{"compound": "PdPt3", "space_group": "Pm-3m", "method": "PBEsol", "lowest optical-branch frequency at the BZ center (negative for an imaginary mode) [cm⁻¹]": 127.6}
{"compound": "ThPt2Si2", "space_group": "P4/nmm", "system": "-3% (001) biaxial strain", "method": "CHGNet 0.3.0 (machine-learned potential)", "lowest optical-branch frequency at the BZ center (negative for an imaginary mode) [cm⁻¹]": 34.63}